[ωB97M-V/SMD//B3LYP-D4] GeH(SiH₃)F-SiH₃ + HO₂⁻ reaction in aqueous solution (Ge–Si bond oxidation, SiGe cluster model), 3 additional explicit water molecules, 1 M etchant, stepwise oxidation, alternative to the lowest pathway found (remark: this method missed its lab check; ωB97M-V's barriers for Ge and SiGe are far above those from measured etch rates): free energy of activation ΔG_act (25 °C, max. rise from reactants or any prior minimum) = 41.3 kJ mol⁻¹
[r²SCAN + transition-state theory] an O vacancy in amorphous In-Ga-Zn oxide (In:Ga:Zn = 2:1:1), 171-atom sample no. 3 (remark: a learned potential made the glass; not checked against measurements): log10 D (cm²/s) at 100 °C, q = +2 = -18.1, log10 D (cm²/s) at 200 °C, q = +2 = -14.3, log10 D (cm²/s) at 300 °C, q = +2 = -11.8, log10 D (cm²/s) at 400 °C, q = +2 = -10.0
[vdW-DF2] F₂/Ti(0001), clean surface, coverage 0.84 per nm², reacted: split into 2 × F (on Ti), 1 F-F bond opened (remark: the same calculation in r2SCAN+rVV10 missed its lab check): reactive adsorption energy from the gas (negative if exothermic) = -11.24 eV
[LAK on r²SCAN geometries] GaN (P63mc) at a doping level of 2.7×10²¹ cm⁻³ (6.25% substitution of N by S), periodically repeated neutral dopants, lattice constants fixed at the undoped r2SCAN values, no SOC (remark: not checked against measurements; its carriers are neither clearly free nor bound; the conduction band edge is ill-defined): energy shift on doping of the lowest component of the split conduction band minimum = -0.336 eV, unfolded spectral weight of the lowest component of the split conduction band minimum = 74 %, energy of the second-lowest split conduction-band-edge level in the doped crystal relative to the undoped edge = 1.133 eV, spectral weight carried by the second-lowest level arising from the conduction-band-edge splitting = 19 %
[r²SCAN] ZnO (wurtzite, P6_3mc), 0% biaxial strain in the (0001) plane of the film (remark: not checked against measurements): unit-cell edge length a = 3.236 angstrom, cell parameter c = 5.213 angstrom
[DD-RSH-CAM] α-arsenic triselenide, Naᵢ: minimum Na–Se interatomic distance in charge state +1 = 2.80 angstrom
[rev-vdW-DF2] HI adsorbate on Mo(110) (remark: some starts fell apart, so it may be short-lived): minimum adsorbate–surface I–Mo distance = 2.81 angstrom, I–H bond length in the adsorbate = 1.73 angstrom
[rev-vdW-DF2] SiBr2CH3 adsorbed on Si-terminated C49-TiSi2(021) (axes a < c < b) (remark: this method missed its lab check): formation energy with CH₄(g), SiH₄(g), HBr(g) and H₂(g) as reference species = -2.35 eV
[LAK] BaPdGe₃ [I4mm], r2SCAN-relaxed structure: Fermi velocity averaged over the Fermi surface = 8.43 ×10⁵ m/s
[r²SCAN+rVV10//rev-vdW-DF2] (201) hafnium monosilicide surface [Pnma], outer planes as cut: Hf/Hf/HfSi/Si at depths of 0.0/0.1/0.7/1.4 Å, axes: 6.9 × 3.8 × 5.2 Å (remark: not checked against measurements): workfunction = 3.53 eV
[CCSD(T)//ωB97X-D3(BJ)] gas-phase dissociative ionization e⁻ + ZnCl(OEt) → Zn(OEt)⁺ + Cl + 2 e⁻ (remark: not checked against measurements): thermochemical reaction threshold ΔE(0 K) = 12.64 eV
[r²SCAN] InGaZnO₄ in a low-density amorphous state at 4.75 g/cm³, O atom (bonded to 2 Ga and 1 Zn at 1.89 to 1.96 Å), pristine structure from quench run 5 (remark: such values missed their lab check; a learned potential made the glass): NQCC C_Q for ¹⁷O = 3.25 MHz, quadrupole asymmetry parameter η = 0.70
[HSE06 on r²SCAN+rVV10 geometries] antipolar Pbca phase of ZrO₂ with Sr substituted on 3.12% of the cation sites and 1.56% of the O sites vacant for charge compensation, ε_xx = ε_yy = 0% referred to the polar phase's (111) plane, this phase's own lowest-energy orientation, one SQS realization, Zr₃₁SrO₆₃ (remark: not checked against measurements): calculated energy gap (counting any defect levels) = 5.35 eV
[r²SCAN ΔSCF on r²SCAN+rVV10 geometries] (2×2)-O/Ru(0001) (0.25 ML, hcp hollow), C atom (bonded to 3 H and Si; C-Si 1.86 Å; one of 4 alike) of intact adsorbed SiMe3(NHSiMe3), 0.99 nm⁻² coverage (remark: not checked against measurements; the hole is probably overscreened in this small cell): core-level C 1s binding-energy shift (relative to C bonded to 3 H and Si in gaseous SiMe3(NHSiMe3), after adding the adsorbate-free surface's work function) = -0.20 eV, final-state (screening) part of the C 1s shift (relative to C bonded to 3 H and Si in gaseous SiMe3(NHSiMe3), after adding the adsorbate-free surface's work function) = -1.26 eV
[r²SCAN+rVV10 + transition-state theory with a kT/h prefactor] regular Si-N bond near the interface of Si3N4 on the polar faces of GaN, 1.1 Å into the amorphous Si3N4 from interface 2, the N face, (000-1), of GaN against Si3N4, total charge 0, reaction: Si-N + H2O → Si-OH + H-N (remark: one path at one site in one model; the bonds that change differ from those named; an end point may not be fully relaxed; may include a change elsewhere in the stack; more than one step, with one saddle converged; not checked against measurements): log10 of the forward rate constant (s⁻¹) from the ZPE-corrected barrier at 125 °C = -8.0, log10 of the forward rate constant (s⁻¹) from the ZPE-corrected barrier at 400 °C = 0.7
[PBE0-D3(BJ)/SMD//B3LYP-D4] Si–O bond cleavage in SiF₃-OSi(NH₂)₃ (silicon oxynitride cluster model) via acid hydrolysis with H₃O⁺ in water, explicit solvation by 3 further H2O, 1 mol dm⁻³ etchant, associative mechanism as an alternative to the lowest route found (remark: this method missed its lab check; rough, as a constrained structure stands in for a saddle): free energy of activation ΔG_act (25 °C, max. rise from reactants or any prior minimum) = 41.1 kJ mol⁻¹